Simulation summary

Calculations on a neutral strontium-on-magnesium antisite defect (8-fold site) in Sr4Mg3Al [P4/mmm] (32-atom cell) with DFT-PBEsol yield a density of states within about 0.4 eV of the Fermi level of 0.804 states/eV per atom. With r2SCAN+SOC, we obtain for Sc6Ir5Pt [Cmmm] a density of states within about 0.4 eV of the Fermi level of 0.331 states/eV per atom. Calculations on Hf3RhCu2Al3 [P31m] with DFT (LDA) yield a density of states within about 0.4 eV of the Fermi level of 0.669 states/eV per atom. With optB88-vdW, we obtain for a neutral Ru-on-As antisite in ThCr2Si2-type BaRu2As2 [I4/mmm] (25-atom cell) a density of states within about 0.4 eV of the Fermi level of 0.728 states/eV per atom. Calculations on a neutral aluminum-site vacancy (site 1 of 3) in Ti3CuAl2 [P2/m] (24-atom cell) with DFT (LDA) yield a density of states within about 0.4 eV of the Fermi level of 1.082 states/eV per atom. With DFT-HSE06, we obtain for chlorine replacing oxygen (site 2 of 3) in Ba3Ru2O7 [I4/mmm] (7.14% Cl) a density of states within about 0.4 eV of the Fermi level of 0.026 states/eV per atom, a spin polarisation near the Fermi level of -91.12 %, a net spin moment of the cell of 9 μB and a largest spin moment on one atom of 1.855 μB. With SG4, we obtain for La3SnO2 [I4/mmm] a density of states within about 0.4 eV of the Fermi level of 0.452 states/eV per atom. With HSE03, we obtain for Zr2Nb2Fe4AsP3 [Pm] a density of states within about 0.4 eV of the Fermi level of 0.465 states/eV per atom. Calculations on ordered Hf0.5Ti0.5RhSi [Pmn2_1] with TM yield a density of states within about 0.4 eV of the Fermi level of 0.670 states/eV per atom and an energy of mixing from TiRhSi and HfRhSi in the Pnma structure of 5.786 meV/atom. Calculations on Na substituting for Nb in Nb3Te4 [P63/m] (1 in 18) with HISS yield a density of states within about 0.4 eV of the Fermi level of 0.152 states/eV per atom. With r2SCAN+SOC, we obtain for Sc9Ga3O2 [P-3m1] a density of states within about 0.4 eV of the Fermi level of 0.838 states/eV per atom. With DFT-PBEsol, we obtain for Cu substituting for Rh (14-fold site) in Sc2FeRh5B2 [P4/mbm] (1 in 20) a density of states within about 0.4 eV of the Fermi level of 0.481 states/eV per atom, a spin polarisation near the Fermi level of -23.19 %, a net spin moment of the cell of 15.86 μB and a largest spin moment on one atom of 3.170 μB. With HSEsol, we obtain for a neutral iron-site vacancy (next to 4 Al, 2 Fe and 2 Ga) in Fe5GaAl2 [I4/mmm] (32-atom cell) a density of states within about 0.4 eV of the Fermi level of 0.293 states/eV per atom, a spin polarisation near the Fermi level of -22.30 %, a net spin moment of the cell of 46.2 μB and a largest spin moment on one atom of 2.925 μB. Calculations on a neutral Ag vacancy in Ca2AuAg [Fm-3m] (32-atom cell) with DFT-r2SCAN yield a density of states within about 0.4 eV of the Fermi level of 0.617 states/eV per atom. Calculations on tungsten replacing titanium in Zr2TiC3 [I4/mmm] (1 in 5) with DFT-PBEsol yield a density of states within about 0.4 eV of the Fermi level of 0.214 states/eV per atom. Calculations on a neutral Nb-on-Si antisite in NbSi2 [P3112] (27-atom cell) with DFT-PBEsol yield a density of states within about 0.4 eV of the Fermi level of 0.361 states/eV per atom. With r2SCAN+SOC, we obtain for a neutral indium-on-gold antisite defect (site 2 of 6) in Au12AgIn3 [Amm2] (32-atom cell) a density of states within about 0.4 eV of the Fermi level of 0.293 states/eV per atom. Calculations on Sr2NiCuSb2 [P-6m2] with HSE12s (remark: doubtful) yield a density of states within about 0.4 eV of the Fermi level of 0.238 states/eV per atom. With MGGAC, we obtain for WAlO4 [Pmmm] a density of states within about 0.4 eV of the Fermi level of 0.189 states/eV per atom. Calculations on rhodium replacing platinum in Pt2Si3 [P6_3/mmc] (6.25% Rh) with LDA+SOC yield a density of states within about 0.4 eV of the Fermi level of 0.290 states/eV per atom. Calculations on aluminum replacing tantalum in rocksalt TaC [Fm-3m] (3.7% Al) with DFT-r2SCAN yield a density of states within about 0.4 eV of the Fermi level of 0.285 states/eV per atom. Calculations on scandium replacing tantalum (12-fold site) in Ta3B2 [P4/mbm] (1 in 18) with DFT-r2SCAN yield a density of states within about 0.4 eV of the Fermi level of 0.321 states/eV per atom. Calculations on zirconium replacing strontium in beta-SrSi2 (1 in 10) with DFT-r2SCAN yield a density of states within about 0.4 eV of the Fermi level of 0.280 states/eV per atom. With HISS, we obtain for a neutral tantalum-site vacancy (next to 8 Ta) in Ta5Rh [Cmmm] (36-atom cell) a density of states within about 0.4 eV of the Fermi level of 0.569 states/eV per atom. With r2SCAN+SOC, we obtain for a neutral Y vacancy in MgY2In9 [P4/mmm] (24-atom cell) a density of states within about 0.4 eV of the Fermi level of 0.436 states/eV per atom. Calculations on nickel replacing copper in SrAuCuSi2 [I-4m2] (1 in 5) with DFT (LDA) yield a density of states within about 0.4 eV of the Fermi level of 0.370 states/eV per atom. With r2SCAN+SOC, we obtain for chlorine replacing carbon in Ti2W4CN5 [P3m1] (1 in 4) (remark: doubtful: the cell may not be fully relaxed) a density of states within about 0.4 eV of the Fermi level of 0.333 states/eV per atom. Calculations on gold replacing copper in Ba2IrCu [R3m] (1 in 7) with DFT-HSE06 yield a density of states within about 0.4 eV of the Fermi level of 0.510 states/eV per atom. With SCAN, we obtain for gallium replacing tin in CdSnS2 [P4/mmm] (1 in 8) a density of states within about 0.4 eV of the Fermi level of 0.161 states/eV per atom. With DFT-PBEsol, we obtain for CaNi4Al8 [C2/m] a density of states within about 0.4 eV of the Fermi level of 0.347 states/eV per atom. With DFT-PBEsol, we obtain for a neutral Hf-on-Ti antisite (site 2 of 3) in HfTi5N6 [P4/mmm] (48-atom cell) a density of states within about 0.4 eV of the Fermi level of 0.400 states/eV per atom. Calculations on a neutral scandium-on-rhodium antisite defect in ScRh2Si [I4/mmm] (32-atom cell) with DFT-PBEsol yield a density of states within about 0.4 eV of the Fermi level of 0.399 states/eV per atom.